Within DFT-HSE06, Sr2MnCrO6 (Fm-3m, cubic) is found to have a calculated bandgap energy of 1.03 eV.

Within DFT-HSE06, RbAg4Cu3F12 (Im-3, cubic) is found to have a calculated bandgap energy of 0.00 eV.

CsNaSiS3 (P-1, triclinic) was studied in DFT-HSE06, where its calculated bandgap energy equals 4.21 eV.

La8PdAg2 (C2/m, monoclinic) was studied in DFT-r2SCAN, where its calculated bandgap energy equals 0.00 eV.

Within DFT-r2SCAN, La5Ni2Ge (I4/mcm) is found to have a calculated bandgap energy of 0.00 eV.

LaSc4Pd5 (P4/mmm, tetragonal) was studied in DFT-r2SCAN, where its calculated bandgap energy equals 0.00 eV.

SrPt(PO4)2 (C2/m) was studied in DFT-HSE06, where its calculated bandgap energy equals 3.43 eV.

Cs2KMg2I7 (I4/mmm) was studied in r2SCAN+rVV10, where its calculated bandgap energy equals 2.45 eV.

Within DFT-HSE06, FrLa2CuS4 (Cmcm) is found to have a calculated bandgap energy of 1.92 eV.

Zr4MnPd (P4/mcc, tetragonal) was studied in DFT-r2SCAN, where its calculated bandgap energy equals 0.00 eV.

Ca2(CN2)F2 (P-3m1, trigonal) was studied in DFT-HSE06, where its calculated bandgap energy equals 5.39 eV.

Li3Ag3P2S8 (P1, triclinic) was studied in DFT-HSE06, where its calculated bandgap energy equals 3.31 eV.

Within DFT-HSE06, O3-NaCrO2 (R-3m) is found to have a calculated bandgap energy of 4.85 eV.

KYMgBr6 (P-31c, trigonal) was studied in DFT-HSE06, where its calculated bandgap energy equals 5.51 eV.

Within DFT-HSE06, Ba4NpS6 (R-3c, rhombohedral) is found to have a calculated bandgap energy of 2.62 eV.

Cs2BaBe2F8 (R-3m, rhombohedral) was studied in DFT-HSE06, where its calculated bandgap energy equals 9.45 eV.